| compound | symmetry | functional | 400–700 nm absorption cross section per volume of a sphere in water in the small-particle limit [μm²/μm³] | 700–1350 nm absorption cross section per volume of a sphere in water in the small-particle limit [μm²/μm³] |
|---|---|---|---|---|
| Y4ZnSe2 | #12 | r²SCAN+rVV10 | 27 | 8.8 |
| Sr4In2N | #141 | DFT (r2SCAN) | 20 | 4.6 |
| CuGa8 | #139 | DFT (r2SCAN) | 2.5 | 0.67 |
| Y3ZrPd12 | #123 | DFT (r2SCAN) | 8.0 | 3.7 |
| YZnIn | P-6m2 | DFT (r2SCAN) | 16 | 6.5 |
| Y3Sc2Ag3 | #71 | DFT (r2SCAN) | 29 | 7.3 |
| YSc2Ru3 | #123 | DFT (r2SCAN) | 17 | 9.1 |
| RhPdPtSn | #216 | DFT (r2SCAN) | 19 | 5.6 |